Calculated properties

At the DFT (r2SCAN) level, HfZrIn2N4 [Imma] shows a density of states within about 0.4 eV of the Fermi level of 0.169 states/eV per atom and an energy of mixing from HfInN2 and ZrInN2 in the P4/nmm structure of -1.359 meV/atom.

According to hybrid DFT (HSE06), Sc3PdGa5 [#189] has a bulk modulus of 105 GPa.

According to DFT-PBEsol, GaTaO4 [Pbcn] has a formation energy of -2.48 eV/atom.

According to r²SCAN+rVV10, Re substituting for Se in β-InSe [#194] (Re doping level: 25%) has a lattice constant a of 3.907 Å, a lattice constant c of 16.03 Å, a mean distance from the doped site to its 3 nearest neighbours of 2.433 Å and a change in volume per atom of -10.43 %.

According to hybrid DFT (HSE06), a neutral Pt vacancy (next to 4 Sb and 2 Sn) in Pt2SnSb3 [#6] (pure-element reservoirs, 24-atom supercell) (remark: doubtful: it includes the strain energy of another functional's geometry) has a formation energy of 3.48 eV.

At the DFT (r2SCAN) level, a (110) slab of CoCr2Se4 [#12] (slab thickness = 10.2 Å) shows a magnetic moment of 1.00 μB/atom.

According to DFT-PBEsol, PdAuCu2Sn2 [#74] has a refractive index at 589 nm of 1.855 and an extinction coefficient at 193 nm of 1.849.

According to rev-vdW-DF2, a neutral Ni vacancy in MoPtNi4 [#216] (supercell of 24 atoms) has a density of states within about 0.4 eV of the Fermi level of 1.038 states/eV per atom.

According to DFT-PBEsol, the (11-20) surface of Co3Ni [R-3m] (7.3 Å film) has a density of states within about 0.2 eV of the Fermi level of 1.157 states/eV per atom, a spin polarisation near the Fermi level of -76.15 % and a largest spin moment on one atom of 1.897 μB.

According to DFT (r2SCAN), a (10-10) slab of Mn2Rh3Sb [#164] (slab thickness = 11.3 Å) has a work function of 4.19 eV.

According to DFT-PBEsol, a (11-20)-oriented film of VTlF2 (≈10-Å-thick layer with the outermost Tl substituted by Al, indices in the ordered crystal's lattice basis) (remark: doubtful) has a density of states within about 0.2 eV of the Fermi level of 0.300 states/eV per atom and a spin polarisation near the Fermi level of 50.09 %.

At the SCAN+rVV10 level, a (101) slab of Sc3RhNi2 [#123] (slab thickness = 9.0 Å) shows a work function of 3.63 eV.

According to DFT-PBEsol, NbRu [#123] has a density of states within about 0.4 eV of the Fermi level of 1.103 states/eV per atom.

At the MVS level, a (001)-oriented film of Mg2Pd4Sn3 (film thickness ca. 9 Å, {0001} surface in the underlying hexagonal setting) shows a density of states within about 0.2 eV of the Fermi level of 0.651 states/eV per atom.

According to DFT (LDA), Ce substituting for Ti in cubic Laves phase TiCo2 (1 of 8 replaced) has a density of states within about 0.4 eV of the Fermi level of 1.361 states/eV per atom.

At the hybrid DFT (HSE06) level, the (11-20) surface of Au4In2Sb [R-3m] (5.4 Å film) (remark: doubtful: it includes the strain energy of another functional's geometry) shows a surface energy of 0.50 J/m2.

According to HSEsol, an atomically thin sheet of InSiS3 has an ionization potential of 6.94 eV.

According to DFT (r2SCAN), Hf substituting for W in WMoCuAl5 [#123] (1 of 4 replaced) has a density of states within about 0.4 eV of the Fermi level of 0.252 states/eV per atom.

At the AM05 level, Na substituting for Sn in Sr2SnO4 [#138] (1 of 4 replaced) shows a net spin moment of the cell of 3.002 μB and a largest spin moment on one atom of 0.516 μB.

At the HSE06+D3 level, an atomically thin sheet of SbAsO3 [#14] (2 monolayers) shows a cleavage energy of 0.24 J/m2.

At the hybrid DFT (HSE06) level, a (100) slab of CaCoSi [#129] (slab thickness = 17.4 Å) (remark: doubtful: it includes the strain energy of another functional's geometry) shows a surface energy of 1.45 J/m2.

According to hybrid DFT (HSE06), a (11-20) slab of Cs5CuSb2 [#166] (slab thickness = 15.9 Å) has an electron affinity of 1.65 eV.

According to hybrid DFT (HSE06), Al substituting for Au in Y7Au2Te2 [#44] (1 of 6 replaced) has a substitution energy of 1.06 eV.

According to optB88-vdW, a neutral Ta-on-Pt antisite (site 4 of 4) in Ta2Pt9In [#123] (supercell of 24 atoms) has a density of states within about 0.4 eV of the Fermi level of 0.518 states/eV per atom.

According to SevenNet-0 (machine-learned potential), a neutral Al vacancy in RhCuAl2 [#225] (pure-element reservoirs, 32-atom supercell) has a formation energy of 0.86 eV.

According to r²SCAN+D3(BJ), Ta10Nb2Ru3 [#8] (remark: doubtful: it includes the strain energy of another functional's geometry) has a formation energy of -0.24 eV/atom.

At the r²SCAN+D3(BJ)-ATM level, the (001) surface of BaCuGa2 [Cmcm] (7.1 Å film) shows a density of states within about 0.2 eV of the Fermi level of 0.769 states/eV per atom.

According to DFT-PBEsol, a (10-10) slab of Sc2RhGa3 [#194] (slab thickness = 9.1 Å) has a surface energy of 1.37 J/m2.

At the r²SCAN+rVV10 level, Ni substituting for Co in Pt2Co2SiGe [#99] (Ni doping level: 25%) shows a density of states within about 0.4 eV of the Fermi level of 0.652 states/eV per atom and a spin polarisation near the Fermi level of -4.13 %.

According to DFT (r2SCAN), BaPbAl4O8 [#6] has a shear modulus (Hill average) of 43.17 GPa, a Young's modulus (Hill average) of 110.1 GPa, an energy of mixing from BaAl2O4 and PbAl2O4 in the Ama2 structure of 3.064 meV/atom, a Poisson's ratio (Hill average) of 0.275, a longitudinal speed of sound in a polycrystal of 5.426 km/s and a transverse speed of sound in a polycrystal of 3.023 km/s.

According to DFT (r2SCAN), a neutral Rb vacancy in Rb2NaRhBr6 [#164] (supercell of 30 atoms) has a net spin moment of the cell of 1 μB and a largest spin moment on one atom of 0.213 μB.

According to DFT (r2SCAN), SrRh2Ga2 [I4/mmm] has a lattice constant a of 4.365 Å, a lattice constant c of 10.10 Å, a density of 7.472 g/cm³, a mean distance to the nearest neighbour of 2.632 Å and a shortest distance between two atoms of 2.456 Å.